Compound  Space group  Case  Functional  Mean nearest-neighbour distance [Å]  Distance between the top and bottom atomic planes of the slab [Å]  Minimum nearest-neighbour distance [Å]
Co1 Mn1 S3  P2_1/m  (100) facet, 22.6 Å thick film  DFT-PBEsol  2.216  22.04  2.149
Bi4 S3 Se3  Pmc2_1  (010) facet, 11.5 Å thick film  DFT-PBEsol  2.664  10.53  2.552